## α-cristobalite SiO2(101) with 4.9 single silanols per nm², band of the O-H stretch of OH bonded to Si (2 modes per cell) at the reacting site before the step O-H* + RuCp2 → O-Ru(C5H5)* + CpH, 1.6 nm² cell
PBEsol results
remark: not checked against measurements; rough, from few k-points
infrared intensity (per cell, summed over both in-plane directions): 790 km/mol

## clean Si(001)-2×1, band of the wag of SiH2 bonded to Si (mixed with the wag of H bonded to two Si; one mode per cell) at the reacting site after the step Si2H6(g) → Si2H5* + H* (at the two atoms of one dimer (bare Si and bare Si)), 2.4 nm² cell
rev-vdW-DF2 results
remark: not checked against measurements; the product may have lower forms
infrared intensity (per cell, field normal to the surface): 20 km/mol